Calculated properties

| Compound | Case | Functional | Remark | Result |
|---|---|---|---|---|
| CH3CCH* → CH2CCH* + H* on the Si-terminated (10-11) surface of hexagonal MoSi2 | - | optB88-vdW//rev-vdW-DF2 | not checked against measurements | reaction energy (each species adsorbed separately) -0.03 eV |
| Mo(110) with 0.9×10¹⁴ cm⁻² I adsorbed on the terrace | etch step *MoI2 + *I → MoI3(g) (the Mo is an adatom, and takes I from the terrace), lateral cell area of 1.12 nm² | r²SCAN+rVV10 | not checked against measurements | reaction energy (to the adsorbed products, before desorption) 0.33 eV |
| CH3CH(CH3)N(a) → CH3C(CH3)N(a) + H(a) on the Ni(111) facet | - | optB88-vdW//rev-vdW-DF2 | not checked against measurements | reaction energy (each species adsorbed separately) -0.01 eV |
| a-Al2O3 with an OH site density of 7.2 sites/nm² | reaction [C2H5O]* + Hf(NMe2)4 → NMe2* + [C2H5O]Hf(NMe2)3 (Hf(NMe2)4 = tetrakis(dimethylamido)hafnium) at a full inhibitor layer of ethanol (bound by EtOH + OH* → C2H5O* + H2O; 5.4 per nm²), lateral cell area: 1.11 nm² | rev-vdW-DF2//r²SCAN+rVV10 | not checked against measurements; in the adsorbed product the ligand only bridges to the surface; one patch of a glass that a learned potential made; the slab has a lower form | reaction energy (from the separated reactants to the adsorbed products) 0.28 eV |
| Ti(CH3)Cl(ads) → Ti(CH3)(ads) + Cl(ads) on Al-terminated Al3Ti(110) | - | rev-vdW-DF2 | this method puts whole depositions too far uphill | reaction energy (each species adsorbed separately) 0.88 eV |
| CH3CH(CH3)NCHCH3* dissociation to CH3CH(CH3)NCCH3* + H* on the NiAl(110) surface exposing both Al and Ni | - | optB88-vdW//rev-vdW-DF2 | not checked against measurements | reaction energy (each species adsorbed separately) -0.07 eV |
| formation of MoO2Cl* and NH3* from MoO2(NH3)Cl* on the Mo/N-terminated (001) facet of β-phase Mo2N | - | optB88-vdW//rev-vdW-DF2 | this method puts whole depositions too far uphill; the program warned about an electronic state | reaction energy (each species adsorbed separately) -0.06 eV |
| reaction (MeCp)* → cyclo[C(CH2)CHCHCHCH]* + H* on Ir(111) | - | RPBE//rev-vdW-DF2 | not checked against measurements | reaction energy (each species adsorbed separately) -0.32 eV |
| the reaction Al(CH3)ClI* → Al(CH3)I* + Cl* on Al/Sc-terminated Al3Sc(111) | - | optB88-vdW//rev-vdW-DF2 | this method puts whole depositions too far uphill | reaction energy (each species adsorbed separately) 0.02 eV |
| the reaction Ru(cyclo[CCHCHCHCH])(C2H5)(CO)2* → Ru(C2H5)(CO)2* + cyclo[CCHCHCHCH]* on Ru(10-15) | - | RPBE//rev-vdW-DF2 | this method puts whole depositions too far uphill | reaction energy (each species adsorbed separately) -0.95 eV |
| adsorbate-free Si(001)-(2×1) strained biaxially by −1.5% in the surface plane | reaction N (adatom) + Si (top layer) → N (top layer) + Si (adatom) (an adatom's exchange into the top layer), 2.29 nm² slab cell | RPBE//r²SCAN+rVV10 | not checked against measurements | reaction energy 0.39 eV; reaction energy (to the product, at the best site found) 0.24 eV |
| the reaction Rh(acac)* → Rh(CH3C(O)CC(CH3)O)* + H* on Al/Rh-terminated RhAl(110) | acac: acetylacetonate | rev-vdW-DF2 | this method puts whole depositions too far uphill | reaction energy (each species adsorbed separately) 0.01 eV |
| non-crystalline SiC hydrogenated to 42 at.% H (cell formula Si40C44H60) | reaction Si-C + H2O → Si-OH + H-C of one molecule with one Si-C bond, at one 1.92 Å Si–C bond selected for a low transition-state energy, attacked Si coordinated by 1 H and 3 C, leaving C by 4 Si at 82°, 110° and 130° to that bond | rev-vdW-DF2 on r²SCAN+rVV10 geometries | the same calculation in r2SCAN+rVV10 missed its lab check on reaction energies; the glass is a bond-switching model | reaction energy (from the free gas and the empty glass, negative if favourable) -0.87 eV |
| a-Ta2O5 with an OH site density of 4.7 sites/nm² | reaction O-H* + HfCl4 → O-HfCl3* + HCl at a full inhibitor layer of acetic acid (bound by AcOH + OH* → C2H3O2* + H2O; 3.9 per nm²), less one molecule per cell,, lateral cell area: 1.27 nm² | ωB97M-V//r²SCAN+rVV10 | not checked against measurements; one patch of a glass that a learned potential made; other bonds change too; the slab has a lower form | reaction energy (from the separated reactants to the adsorbed products) -1.96 eV; reaction energy (from the separated reactants to the separated products) -1.53 eV |
| the reaction SiCH2CHCH2* → CH2CHCH2* + Si* on Si-terminated IrSi(011) (axes b < a < c) | - | optB88-vdW//rev-vdW-DF2 | not checked against measurements | reaction energy (each species adsorbed separately) 0.10 eV |
| hydroxylated monoclinic ZrO2(-111), with 4.5 bridging OH per nm² | reaction O-H* + Ru(tmm)(CO)3 → O-Ru(CO)3(tmm·H)* (Ru(tmm)(CO)3 = tricarbonyl(trimethylenemethane)ruthenium) at a full inhibitor layer of trimethoxy(propyl)silane (bound by Si(nPr)(OMe)3 + H* → SiC5H13O2* + CH4O; 2.3 per nm²), less one molecule per cell,, 1.33 nm² cell | HSE06-D3(BJ)//r²SCAN+rVV10 | not checked against measurements | reaction energy (from the separated reactants to the adsorbed products) -0.34 eV |
| reaction H2* → 2 H* on Si-terminated C54-TiSi2(111) precovered with 8.8 Si per nm² | simulation cell of 1.36 nm² in the surface plane | optB88-vdW//rev-vdW-DF2 | not checked against measurements | reaction energy (each species adsorbed separately) -0.32 eV |
| Si(111), with one Cl on each top Si atom | etch step (*Si)2SiCl2 + Cl2(g) → (*Si)SiCl3 + *SiCl (Cl2 breaking the Si-Si back bond; once the site has reacted with 1 Cl2), 1.15 nm² cell | ωB97M-V//r²SCAN+rVV10 | not checked against measurements; a ligand bridges two atoms, which the equation doesn't show; an adsorbed atom starts beneath the surface; includes the strain of a crowded layer; other bonds change too | reaction energy (from the separated reactants to the product) -0.95 eV |
| bare W(110) | reaction HfCp2Me2 → Hf(C5H5)2Me* + Me* (HfCp2Me2 = bis(cyclopentadienyl)dimethylhafnium) at a full inhibitor layer of ethanol (bound by EtOH → C2H5O* + ½ H2; 6.7 per nm²), less one molecule per cell,, 1.48 nm² cell | r²SCAN+rVV10 | not checked against measurements; a product has no bond to the surface, and might desorb; the reference layer relaxed to a lower form | reaction energy (from the separated reactants to the adsorbed products) 0.47 eV |
| a-SiO2 with an OH site density of 4.1 sites/nm² | reaction MoOF4 → MoOF3* + F* at a full inhibitor layer of (dimethylamino)trimethylsilane (bound by SiMe3(NMe2) + H* → SiC3H9* + C2H7N; 2.8 per nm²), lateral cell area: 1.45 nm² | HSE06-D3(BJ)//r²SCAN+rVV10 | not checked against measurements; a product has no bond to the surface, and might desorb; one patch of a glass that a learned potential made; the slab has a lower form | reaction energy (from the separated reactants to the adsorbed products) -0.61 eV |
| amorphous Si2N2O substrate exposing 1.7 NH2, 3.4 OH and 3.4 NH sites per square nanometer | reaction AsH3 → AsH2* + H* (with the H going to the surface's N or O, opening one of the surface's Si-N bonds), lateral cell area: 1.18 nm² | ωB97M-V//r²SCAN+rVV10 | not checked against measurements; its edge-sharing tetrahedra may be unusually reactive; one patch of a glass that a learned potential made; the slab has a lower form | reaction energy (from the separated reactants to the adsorbed products, with the surface annealed) -0.13 eV |
| HCHO(ads) → CH2(ads) + O(ads) on Si-terminated Mo5Si3(110) | - | optB88-vdW//rev-vdW-DF2 | not checked against measurements | reaction energy (each species adsorbed separately) -1.00 eV |
| H-terminated Si0.5Ge0.5(001)-(2×1) apart from the reaction site, pseudomorphically strained to Si (−2.0%) | reaction Cl* + H* → HCl(g) (recombinative desorption) at neighbouring atoms of two dimers in one row (Si-Cl and Ge-H), 2.36 nm² slab cell | RPBE//r²SCAN+rVV10 | not checked against measurements; a state with two lone dangling bonds may have a lower, spin-polarized form; one random arrangement of the alloy | reaction energy (to the separated products) 2.45 eV |
| a-HfO2 with an OH site density of 6.7 sites/nm² | reaction O-H* + HfCp(NMe2)3 → O-Hf(C5H5)(NMe2)2* + HNMe2 (HfCp(NMe2)3 = (cyclopentadienyl)tris(dimethylamido)hafnium) at a full inhibitor layer of trichloro(propyl)silane (bound by Si(nPr)Cl3 + H* → SiC3H7Cl2* + HCl; 2.5 per nm²), lateral cell area: 1.19 nm² | ωB97M-V//r²SCAN+rVV10 | not checked against measurements; a spectator ligand has slipped on or left its metal; one patch of a glass that a learned potential made | reaction energy (from the separated reactants to the adsorbed products) 0.99 eV |